{"compound": "Cs2LiTaO4", "space_group": "Pca21, #29", "method": "r2SCANh", "net spin moment [μ_B/atom]": 0.00}